Simulation summary

revPBE predicts that an ultrathin sheet of WMoAs2I2 has a calculated electronic band gap of 0.0 eV.

DFT-PBE predicts that the Hf-Al-Ga compound Hf8AlGa3 (space group P422) has a calculated electronic band gap of 0.0 eV.